At the r²SCAN with semicore states level, an In atom (bonded to 6 O at 2.09 to 2.29 Å) in InGaZnO₄ in a low-density amorphous state at 5.53 g/cm³ (no defects, quench #3) (remark: such values missed their lab check, which had only other elements; a learned potential made the glass) shows a C_Q(¹¹⁵In) of -240 MHz.
According to HSE06 on r²SCAN geometries, an In atom (neighbours O at 2.09, 2.09, 2.16, 2.18 and 2.28 Å; nearest metal In at 3.36 Å; 2.5 Å from the defect) at an O vacancy (charge +2; the missing O was bonded to 3 In; nearest metals In at 2.3 Å, In at 2.3 Å, In at 2.5 Å, In at 3.1 Å and In at 3.2 Å) in amorphous In-Ga-Zn oxide (In:Ga:Zn = 10:1:1) (remark: such values missed their lab check, which had only other elements; a learned potential made the glass; the sign means little, as η is near 1) has a C_Q(¹¹⁵In) of 304 MHz and a η (EFG) of 0.90.
At the r²SCAN with semicore states level, an In atom (bonded to 5 O at 2.04 to 2.20 Å) in In₂O₃ with an amorphous structure (no defects, quench #1) (remark: such values missed their lab check, which had only other elements; a learned potential made the glass) shows a C_Q(¹¹⁵In) of -243 MHz.
At the r²SCAN level, an In atom (bonded to 6 O; 3.00 Å from the defect) at interstitial H (charge -1; as a hydroxyl; nearest metals Ga at 2.5 Å, In at 2.7 Å, In at 3.0 Å, In at 3.0 Å and In at 3.3 Å) in amorphous In-Ga-Zn-O (In:Ga:Zn = 3:1:1) (remark: such values missed their lab check, which had only other elements; a learned potential made the glass; it may ionize in a larger cell; metals trap two of the electrons, and in HSE06 such forms are almost never as stable as charge +1; includes a lasting rearrangement of the glass; the sign means little, as η is near 1) shows a C_Q(¹¹⁵In) of 185 MHz and a η (EFG) of 0.95.